DFT results

Calculations on trigonal Ba<sub>2</sub>GeInPd<sub>4</sub> [#164] with r²SCAN yield an electronic density of states at the Fermi level N(E<sub>F</sub>) of 0.51 per eV per atom.